First-principles data

rev-vdW-DF2 gives the band of the skeletal bend at C bonded to O and Ru (mixed with the skeletal bend at Ru bonded to seven C and O; antisymmetric Ru-C stretch of C bonded to O and Ru; the 2nd highest in wavenumber of 3 such; one mode per cell) at the reacting site after the step O-H* + RuCpEt(CO)2 → O-Ru(C5H5)(CO)2* + C2H6 on α-cristobalite SiO2(101) surface with 4.9 single silanol groups per nm² (cell area 1.6 nm²) (remark: such values missed their lab check in r2SCAN+rVV10; the product may have lower forms) a harmonic wavenumber of 515 cm-1.
RPBE at r²SCAN's lattice predicts that a Si_Hf-Mg_Hf pair in polar orthorhombic HfO2 (Pca21, orthorhombic) (charge -2, C1 symmetry, local vibrational mode: the highest of 2, mainly a stretch of O-Si) (remark: its lab check passed, but had no case like this; the structure may be metastable in r2SCAN) has a harmonic wavenumber of 815 cm-1.